DFT results

| Crystal | Symmetry | Case | Functional | Remark | Result |
|---|---|---|---|---|---|
| TiVC | I-42d, tetragonal | Be(i) | DFT (r2SCAN) | - | binding energy of an extra beryllium atom to the host lattice -1.08 eV; relaxation volume of one Be interstitial 4.6 Å3; change in total magnetization of the cell upon insertion of one Be atom 0.00 μ_B |
| Y4CoGa12 | Im-3m | interstitial Be | DFT (r2SCAN) | with the framework broken | binding energy of an extra beryllium atom to the host lattice -1.01 eV |
| Y3As2Te | P-3m1, trigonal | Be(i) | r2SCAN+rVV10 | - | binding energy of an extra beryllium atom to the host lattice -2.35 eV; relaxation volume of one Be interstitial 4.4 Å3; change in total magnetization of the cell upon insertion of one Be atom 0.00 μ_B |
| Fe7Co | Im-3m, cubic | Be(i) | DFT (r2SCAN) | - | binding energy of an extra beryllium atom to the host lattice -2.65 eV; relaxation volume of one Be interstitial 10.6 Å3; change in total magnetization of the cell upon insertion of one Be atom -0.58 μ_B |
| Cu2ZrSn | P63/mmc, hexagonal | Be(i) | DFT (r2SCAN) | - | binding energy of an extra beryllium atom to the host lattice -1.52 eV; relaxation volume of one Be interstitial 9.5 Å3; change in total magnetization of the cell upon insertion of one Be atom 0.00 μ_B |
| YZr3N4 | Pm-3m, cubic | Be(i) | DFT (r2SCAN) | - | binding energy of an extra beryllium atom to the host lattice -4.66 eV; relaxation volume of one Be interstitial 9.0 Å3; change in total magnetization of the cell upon insertion of one Be atom 0.00 μ_B |
| alpha-SrSiO3 | C2/c | interstitial Be | DFT (r2SCAN) | with the framework broken | binding energy of an extra beryllium atom to the host lattice -2.72 eV |
| Sr7Nb6O21 | R-3, rhombohedral | Be(i) | DFT (r2SCAN) | - | binding energy of an extra beryllium atom to the host lattice -0.01 eV; relaxation volume of one Be interstitial 6.2 Å3; change in total magnetization of the cell upon insertion of one Be atom 0.00 μ_B |
| Zr3Ta2C5 | R-3m | interstitial Be | DFT (r2SCAN) | - | binding energy of an extra beryllium atom to the host lattice -2.69 eV; relaxation volume of one Be interstitial 8.9 Å3; change in total magnetization of the cell upon insertion of one Be atom 0.00 μ_B |
| Zr2TiN | Immm, orthorhombic | Be(i) | DFT (r2SCAN) | - | binding energy of an extra beryllium atom to the host lattice -1.44 eV; relaxation volume of one Be interstitial 9.8 Å3; change in total magnetization of the cell upon insertion of one Be atom 1 μ_B |
| Zr2Al4C5 | R-3m, rhombohedral | Be(i) | DFT (r2SCAN) | - | binding energy of an extra beryllium atom to the host lattice 1.32 eV; relaxation volume of one Be interstitial 1.9 Å3; change in total magnetization of the cell upon insertion of one Be atom 0.00 μ_B |
| α-Si3N4 | P31c | interstitial Be | DFT (r2SCAN) | - | binding energy of an extra beryllium atom to the host lattice -4.64 eV; relaxation volume of one Be interstitial 3.2 Å3; change in total magnetization of the cell upon insertion of one Be atom 0.00 μ_B |
| ZrTiN | Pmmn, orthorhombic | Be(i) | DFT (r2SCAN) | - | binding energy of an extra beryllium atom to the host lattice -1.05 eV; relaxation volume of one Be interstitial 9.8 Å3; change in total magnetization of the cell upon insertion of one Be atom 0.00 μ_B |